First-principles data

crystal, space group, case, functional, result
Co4ZnSi3, R3, -, r2SCAN meta-GGA, net spin moment 0.27 Bohr magnetons per atom
A15 trivanadium silicide, -, "Cr on the vanadium site, 16.7% Cr", HSE06 hybrid DFT, electronic DOS in a window of about ±0.4 eV centered on the Fermi energy 0.765 states/eV per atom